Computed values

Within DFT-r2SCAN, bismuth trioxide in #14 is found to have an average Bader volume per Bi atom of 20.7 Å^3 and an average Bader volume per O atom of 14.3 Å^3.
Rb3NbS4 in #62 was studied in r2SCAN+rVV10, where its average Bader volume per Rb atom equals 28.6 Å^3, its average Bader volume per Nb atom equals 14.3 Å^3 and its average Bader volume per S atom equals 37.8 Å^3.
KMgInI4 in #11 was studied in r2SCAN+rVV10, where its average Bader volume per K atom equals 23.5 Å^3, its average Bader volume per Mg atom equals 6.9 Å^3, its average Bader volume per In atom equals 32.7 Å^3 and its average Bader volume per I atom equals 55.6 Å^3.
Within DFT-r2SCAN, Cs2NaTlF6 in #225 is found to have an average Bader volume per Cs atom of 32.4 Å^3, an average Bader volume per Na atom of 8.2 Å^3, an average Bader volume per Tl atom of 14.5 Å^3 and an average Bader volume per F atom of 15.7 Å^3.